At the r2SCAN meta-GGA level, Ca2Lu2Sn2O (I4/mmm) shows a plasma frequency of 1.23 eV, a rms Fermi velocity of 4.70 ×10⁵ m/s, a resistivity times mean free path of 169 ×10⁻¹⁶ Ω m², a lowest plasma frequency of 0.88 eV, a highest plasma frequency of 1.37 eV and a resistivity times mean free path along best axis of 140 ×10⁻¹⁶ Ω m².
At the r2SCAN meta-GGA level, Co3Pt (I4/mmm) shows an interband ε2 (0.5 eV) of 107, an interband ε2 (0.75 eV) of 61, an interband ε2 (1 eV) of 42, an interband ε2 (1.25 eV) of 30, an interband ε2 (1.5 eV) of 27 and an interband ε2 (2 eV) of 21.